## Ca4CdO5 [R-3m, no. 166]
r²SCAN+rVV10 results
density: 4.35 g/cm³
energy above competing phases: 4 meV/atom
cohesive energy: 5.34 eV/atom

## Mn11IrSe12 [C2/m]
r²SCANh results
density: 6.09 g/cm³
energy above competing phases: 80 meV/atom